DFT results

formula, symmetry, functional, result
orthorhombic BeZn4SeTe4, Imm2, DD-RSH-CAM, calculated smallest direct gap 2.672 eV
orthorhombic W5Ru3, Cmmm, optB88-vdW, volume 15.4 Å³ per atom